r2SCAN+rVV10 run on Hf(OEt)4 adsorbed on Mo(110), with half a layer of O in threefold hollows (2×1), intact molecule, surface coverage 0.55 nm^-2 finished: shortest interfacial O-Mo bond, adsorbate O to substrate Mo = 2.18 Å, shortest interfacial Hf-O bond, adsorbate Hf to substrate O = 2.21 Å, largest Δd(Hf-O) on adsorption = 0.283 Å, largest Δd(C-O) on adsorption = 0.064 Å